Simulation summary

Task: estimate the rev-vdW-DF2 result for an ordered monolayer of the carboxylic acid C12H22O2 (R-COOH → RCOO* + H*, R = undec-10-enyl, H* on a surface anion) on uncoated rutile-phase TiO2(110) (packing density 2.61 molecules/nm², 1 per supercell) (remark: this kind of calculation missed its lab check; sensitive to the slab's thickness; such changes were mostly too negative).
Answer: change in work function on coating (the step in the vacuum level, with no band bending) -1.41 eV

Q: What does r²SCAN give for the rearranged defect that replaces one Au with N in monoclinic AlAu (P21/m, #11) (cell_angle_beta 92)?
A: The distance from the N defect atom to the nearest Au site of the perfect lattice is 1.24 Å.

Q: What does binary-encounter-Bethe (BEB) theory on G0W0 levels//ωB97X-D3(BJ) give for gaseous In(allyl)3 (name: tris(allyl)indium) (remark: not checked against measurements)?
A: The total electron-impact ionization cross section at 50 eV is 28.6 Å², the total electron-impact ionization cross section at 70 eV is 29.9 Å², the total electron-impact ionization cross section at 100 eV is 28.8 Å², the total electron-impact ionization cross section at 200 eV is 22.7 Å², the total electron-impact ionization cross section at 500 eV is 13.3 Å² and the total electron-impact ionization cross section at 1000 eV is 8.10 Å².

Q: What does r²SCAN give for ordered Y-for-W substitution (1 per 16 W sites) in W (Im-3m, #229) (charge-neutral W15Y cell with Pm-3m symmetry, uniaxial tensile loading along [100], all other stress components relaxed to zero)?
A: The transverse strain (perpendicular to the load and to [010], at 1% tensile strain) is -0.3 %, the transverse strain (perpendicular to the load and to [010], at 2.5% tensile strain) is -0.7 %, the transverse strain (perpendicular to the load and to [010], at 5% tensile strain) is -1.3 %, the transverse strain (perpendicular to the load and to [010], at 7.5% tensile strain) is -2.0 %, the transverse strain (perpendicular to the load and to [010], at 10% tensile strain) is -2.7 % and the transverse strain (perpendicular to the load and to [010], at 12.5% tensile strain) is -3.5 %.

Task: estimate the HSE06 ΔSCF on r2SCAN geometries result for the N_Se-Al_Zn complex in zinc-blende ZnSe (F-43m, #216) (charge 0, atom: N with 1 Al at 1.85 Å and 3 Zn at 2.02 Å, part of the defect) (remark: such values missed their lab check).
Answer: core-level N 1s binding-energy shift (relative to N on Se's site at charge -1) 0.81 eV

Q: What does r2SCAN+rVV10 give for an N atom (bonded to 2 C and Hf, and to Ti of the surface; one of 3 alike) of intact adsorbed Hf(NEtMe)4 on bare (100) face of TiN (surface coverage 0.56 nm⁻²)?
A: The bond length N-C is 1.47 Å, the bond length N-Hf is 2.20 Å, the bond length N-Ti (to the surface) is 2.38 Å and the height above the adsorbate-free surface's top heavy atom is 2.3 Å.

Task: estimate the harmonic transition-state theory on RPBE//rev-vdW-DF2 result for the reaction N2H4* + I* → NH2NH* + HI* on the Hf/N-terminated HfN(100) surface (remark: freeing the products takes more than this barrier; a lower minimum lies just before the saddle; probably too high; no saddle, and the path may rise further; a reactant or product has no intact minimum).
Answer: log10 of the forward rate constant in s⁻¹ (200 °C, per site at unit coverages) -2.8, log10 of the forward rate constant in s⁻¹ (300 °C, per site at unit coverages) 0.2 and log10 of the forward rate constant in s⁻¹ (400 °C, per site at unit coverages) 2.3

Task: estimate the RPBE//rev-vdW-DF2 result for adsorbed cyclo[C(CH3)CH(O)CHCHCH] → adsorbed methylcyclopentadienyl + adsorbed oxygen on Ir(100).
Answer: activation barrier from the adsorbed reactant 0.67 eV

Q: What does r2SCAN+rVV10 give for the reaction Sn-O-H* + SiH(NMe2)3 → Sn-O-SiH(NMe2)2* + HNMe2 (next cycle's ligand exchange; following O-H* + SnCl4 → O-SnCl3* + HCl and then O-SnCl3* + H2O → O-SnCl2(OH)* + HCl and then O-SnCl2(OH)* + H2O → O-SnCl(OH)2* + HCl and then O-SnCl(OH)2* + H2O → O-Sn(OH)3* + HCl; the grafted Sn is bonded to one O and one OH of the surface) on α-cristobalite SiO2(101) with 4.9 single silanols per nm² (1.63 nm² cell) (remark: this method missed its lab check on barriers; a lower path may exist; the barrier may be largely the molecule's release from another site; the starting surface has a lower form)?
A: The activation barrier (from the adsorbed state) is 0.56 eV, the transition-state energy (relative to the separated reactants) is -0.64 eV, the reverse barrier (from the adsorbed products) is 1.46 eV and the overall barrier (largest rise from any state to a later one, desorption included) is 0.74 eV.

Task: estimate the r2SCAN+rVV10 result for the reaction O-Ta(NMe2)4* + H2O → O-Ta(NMe2)3(OH)* + HNMe2 (co-reactant's ligand exchange; following O-H* + Ta(NMe2)5 → O-Ta(NMe2)4* + HNMe2; the grafted Ta is bonded to one O of the surface) on hydroxylated α-Al2O3(0001), with 15.3 bridging OH per nm² (1.37 nm² cell).
Answer: H-N distance at the transition state (a bond that the reaction forms) 1.60 Å, Ta-O distance at the transition state (a bond that the reaction forms) 2.19 Å, O-H distance at the transition state (a bond that the reaction breaks) 1.05 Å, Ta-N distance at the transition state (a bond that the reaction breaks) 2.26 Å and lower bound on the transition state's imaginary frequency 274 cm-1

Task: estimate the TASK result for a Si vacancy with added 4 H near the interface of SiO2 on the polar faces of 4H-SiC (4H-SiC(0001) Si-face/SiO2, interface no. 1, 0.7 Å on the semiconductor side) (remark: one site in one model; a metastable level in HSE06; a broken-symmetry spin state; its depth differs with its charge; the same calculation in HSE06 missed its lab check).
Answer: transition level above valence band of 4H-SiC (+2/+1) 0.45 eV

Task: estimate the PBE0-D3(BJ)//ωB97X-D3(BJ) result for the gas-phase ion-pair formation e⁻ + CoCp(CO)(SMe2) → Co(CO)(SMe2)⁺ + Cp⁻ + e⁻ (remark: not checked against measurements; a ground state's spin is unsure).
Answer: thermochemical threshold energy at 0 K 7.01 eV

Q: What does PW6B95-D3(BJ)//ωB97X-D3(BJ) give for the gas-phase complex formed between IrCl(CO)3 and (CH3)2NNH2 before protolysis releases HCl and leaves Ir(CH3N(CH3)NH)(CO)3 (singlet state) (remark: not checked against measurements)?
A: The enthalpy at 298 K relative to the separated reactants is -28.8 kJ/mol.

Q: What does r2SCAN+rVV10 give for tetragonal (P42/nmc) HfO2 co-doped with Al on 6.25% and Gd on 6.25% of the cation sites, with compensating vacancies on 3.12% of the O sites (zero stress, one Hf28Al2Gd2O62 special quasirandom structure (SQS)) (remark: not checked against measurements; the tetragonal cell is distorted, and is tetragonal only on average)?
A: The shortest edge of the pseudocubic cell is 5.080 Å, the middle edge of the pseudocubic cell is 5.083 Å and the longest edge of the pseudocubic cell is 5.141 Å.

Task: estimate the r²SCAN result for BP (F-43m) with Si on 1.56% of the P sites (6.7×10²⁰ cm⁻³) (periodic array of neutral dopants, at the undoped r2SCAN lattice, no spin-orbit coupling) (remark: not checked against measurements).
Answer: Fermi level below the valence band edge (undoped host with as many holes in rigid bands) 0.229 eV and density of states at the Fermi level (undoped host with as many holes in rigid bands) 4.5e+21 per eV per cm³

Task: estimate the transition-state theory with Eckart tunneling on PBE0-D3(BJ)//ωB97X-D3(BJ) result for the gas-phase ligand exchange Ti(N(CH3)2)2Cl2 + SiH2Cl2 → Ti(N(CH3)2)Cl3 + SiH2ClN(CH3)2 (remark: not checked against measurements; a lower saddle may exist).
Answer: log10 of the rate constant in cm³ molecule⁻¹ s⁻¹ (100 °C, high-pressure limit) -19.6, log10 of the rate constant in cm³ molecule⁻¹ s⁻¹ (200 °C, high-pressure limit) -19.0, log10 of the rate constant in cm³ molecule⁻¹ s⁻¹ (300 °C, high-pressure limit) -18.6 and log10 of the rate constant in cm³ molecule⁻¹ s⁻¹ (400 °C, high-pressure limit) -18.3

Q: What does LAK on r2SCAN geometries give for an O atom (bonded to 2 In and 1 Ga; 3.54 Å from the defect) at an O vacancy (charge 0; the missing O was bonded to 2 In, 1 Ga and 1 Zn; nearest metals Ga at 2.2 Å, Zn at 2.2 Å, In at 2.3 Å, In at 2.6 Å and In at 3.0 Å) in amorphous oxide with a metal composition of In:Ga:Zn = 2:1:1 (remark: such values missed their lab check; a learned potential made the glass; includes a lasting rearrangement of the glass)?
A: The quadrupole coupling C_Q of ¹⁷O is 3.04 MHz.

Q: What does PBEsol on HSE06 geometries give for the K_Al defect in w-AlN (charge state -1, total spin 1/2, point group approx. Cs)?
A: The net spin on all the Al atoms is 0.02 electrons, the net spin on all the K atoms is 0.05 electrons and the net spin on all the N atoms is 0.93 electrons.

Task: estimate the GGA-PBEsol result for the band of the antisymmetric C-H stretch of CH3 bonded to Si (2 modes per cell) at the reacting site after the step SiHMe3 → SiMe3* + H* on bare Mo(110) (1.1 nm² cell) (remark: such values missed their lab check in r2SCAN+rVV10; the product may have lower forms).
Answer: harmonic wavenumber (intensity-weighted mean) 3035 cm-1

Q: What does RPBE//rev-vdW-DF2 give for the reaction ScCp2Cl* + H* → ScCpCl* + CpH* on Al/Sc-terminated Al3Sc(111) precovered with 10.3 H per nm² (simulation cell of 2.03 nm² in the surface plane) (remark: only an estimate, as no saddle converged; the clean surface's cell may differ in width; the clean surface's value is doubtful; it binds differently on the clean surface)?
A: The energy of the transition state less that on the clean surface, both relative to the gas is 1.43 eV.

Q: What does r2SCAN molecular dynamics give for the recoil ejection of Al from the surface of (111)-oriented aluminum with 3.6 × 10¹⁴ oxygen atoms/cm² added to its bare surface (Al launched straight out along the surface normal, E_recoil = 6.779 eV, 6×Al-Al + 2×Al-O bonds, 0.61 Å under the highest atom, A = 0.83 nm², T = 0 K, one run)?
A: The force pulling the Al back (at 7.82 fs) is 0.81 eV/Å, the force pulling the Al back (at 15.87 fs) is 0.96 eV/Å, the force pulling the Al back (at 22.83 fs) is 1.80 eV/Å, the force pulling the Al back (at 31.91 fs) is 2.15 eV/Å, the force pulling the Al back (at 42.25 fs) is 2.04 eV/Å and the force pulling the Al back (at 52.24 fs) is 1.74 eV/Å.

Q: What does r2SCAN on r2SCAN+rVV10 geometries give for one N2 molecule in Nb2O5 glass (remark: not checked against measurements; a learned potential made the glass; in some cells a lower path may be missing, or the energy may include a settling of the glass)?
A: The barrier to diffusion (highest point of the easiest path through the glass, relative to the lowest site, median over 5 cells) is 2.23 eV.

Q: What does r2SCAN ΔSCF on HSE06 geometries give for a Si atom (bonded to 4 O at 1.59 to 1.68 Å; 2.3 Å from the defect's centre; 2.5 Å into the amorphous SiO2 from the interface) at interstitial H (charge +1; 2.8 Å into the amorphous SiO2 from the interface) in a stack of amorphous SiO2 on amorphous InGaZnO4 (model 2) (remark: atoms' shifts narrowly missed their lab check; one small model of the interface; the frozen core made Si's shifts 12% too large in test molecules)?
A: The core-level Si 2p binding-energy shift (relative to the same atom without the defect) is 1.51 eV.

Task: estimate the HISS result for the O_i-N_Si complex in Si-I (spin state with total moment 1 μB for defect charge 0 and 0 μB for defect charge -1) (remark: such values missed their lab check).
Answer: vertical photoionization energy (electron release from charge -1) 0.46 eV and vertical emission energy if radiative (hole capture at charge -1) 0.96 eV

Task: estimate the rev-vdW-DF2 result for an ordered monolayer of the phosphonic acid C6H7O3P (R-PO(OH)2 → RPO3H* + ½ H2, R = phenyl) on bare WC(0001), ending in W (packing density 3.42 molecules/nm², 1 per supercell) (remark: this kind of calculation missed its lab check; such changes were mostly too negative).
Answer: change in work function on coating -2.75 eV

Q: What does r2SCAN+rVV10 give for one vanadium atom on free-standing monolayer 1H-WSe2 with a vacancy of one tungsten and three of its selenium neighbours (cut from the upper face) (remark: this method missed its lab check)?
A: The binding energy (at its deepest site, against the free atom, positive if bound) is 5.87 eV, the energy relative to bulk V (at its deepest site) is -0.96 eV and the energy relative to an adatom on the pristine sheet (at its deepest site) is -4.33 eV.

Q: What does RPBE on rescaled r2SCAN geometries give for cleavage along the (110) plane of cubic VC (Fm-3m, #225) (4.14 Å × 5.86 Å simulation cell, separated along a stepped cut) (remark: not checked against measurements; the slab has begun to turn into another phase)?
A: The relaxed work of separation (both faces together, for the lowest structure found in r2SCAN) is 3.57 J/m².

Q: What does r²SCAN give for C substituting for Si at the coincidence interface of tetragonal MoSi2(110) with TiN(001) (substituting for Si 1.0 Å from the interface plane, one solute atom per 1.06 nm², matched at 6:12 surface cells, rotated by 1.7°, TiN strained by 2.7% and -3.8%) (remark: not checked against measurements; an idealized interface, with no sites tried inside the TiN)?
A: The segregation energy from a substitutional site in bulk MoSi2 (negative if bound) is -1.05 eV.

Q: What does rev-vdW-DF2 give for Mo(CO)6* on Si-terminated tetragonal MoSi2(112) with Cl* preadsorbed at 6.1 nm⁻² (simulation cell of 1.65 nm² in the surface plane) (remark: this method missed its lab check on clean surfaces; the surface itself rearranges; the search may have missed a lower arrangement of the layer; may include a further rebuilding of the surface)?
A: The adsorption energy (negative if bound) is -0.50 eV.

Task: estimate the r²SCAN result for Ru at the coincidence interface of Mo(110) with N-terminated WC-type TaN(0001) (substituting for Mo 3.1 Å from the interface plane, one solute atom per 1.05 nm², matched at 15:14 surface cells, rotated by 0.4°, TaN strained by 1.4% and -0.7%) (remark: not checked against measurements; an idealized interface, with no sites tried inside the TaN).
Answer: segregation energy from a substitutional site in bulk Mo (negative if bound) -0.48 eV

Task: estimate the G0W0@ωB97X-D3(BJ)//ωB97X-D3(BJ) result for gaseous Mo(PF3) (name: (trifluorophosphine)molybdenum) (remark: not checked against measurements; a ground state's spin is unsure).
Answer: binding energy of occupied level 1 (counted from the highest, with levels of like energy grouped) 6.4 eV, binding energy of occupied level 2 (counted from the highest, with levels of like energy grouped) 7.4 eV, binding energy of occupied level 3 (counted from the highest, with levels of like energy grouped) 7.9 eV, binding energy of occupied level 4 (counted from the highest, with levels of like energy grouped) 8.0 eV, binding energy of occupied level 5 (counted from the highest, with levels of like energy grouped) 8.6 eV and binding energy of occupied level 6 (counted from the highest, with levels of like energy grouped) 12.2 eV

Task: estimate the HISS result for the S_Ge-Al_Ge complex in α-Ge (spin state with total moment 0 μB for defect charge +1 and 1 μB for defect charge 0) (remark: this method missed its lab check).
Answer: transition level above valence band (+1/0) 0.77 eV and transition level below conduction band (+1/0) 0.29 eV